First-principles data

r2SCAN meta-GGA run on In3BP3Sb (space group P3m1, #156) finished: density of states within about 0.2 eV of the Fermi energy = 0.187 states/eV per atom
DFT-LDA run on Ca3PBr3 (space group Pm-3m), -1.5% uniaxial strain along [001], other dimensions held finished: strain-induced change in total energy = 2.165 meV/atom, uniaxial normal stress (compression negative) = -1.792 GPa